Calculated properties

PBEsol gives LiAs3O8 (C2/m) a Debye temperature from elastic constants of 394.8 K.
SevenNet-l3i5 (machine-learned potential) gives FeIr3 (I4/mmm, tetragonal) a bulk elastic modulus of 309 GPa.